rhombohedral Pb3Mo2O9 [R-3m]; r²SCANh; total magnetic moment per atom 0.00 μB/atom
Cr3(P2O7)2 [P-1]; derived from harmonic phonons (r²SCAN+U, with PBEsol+U's Born charges); harmonic CV per unit volume at 298 K from r2SCAN with a Hubbard U correction 2.31 MJ/(m³·K)
triclinic Nb2Mo2O11 [P-1]; r²SCAN+U; modulus of elasticity in shear 55 GPa; Young modulus 145 GPa
monoclinic Ag2HgGeSe3S(11-1) surface [Cm]; r²SCAN+rVV10 (remark: perhaps lowered by a distortion); surface energy 0.41 J m⁻²
Zn3BeSe4 [P-43m]; r²SCAN+rVV10; average volume per atom 21.0 Å³/atom
DyMgB4 [Cmmm]; r2SCAN (remark: 4f moments left out); total magnetic moment per atom 0.00 μB/atom
Li10Au3Zn4GaAl2As10 [C222], (150) surface; r2SCAN; surface energy 0.51 J m⁻²
trigonal Al2Si7C7N2 [P3m1]; r2SCAN; crystallographic density Dx 3.23 g/cm3; formation energy with respect to competing phases 27 meV atom⁻¹; crystal binding energy relative to isolated atoms 6.28 eV atom⁻¹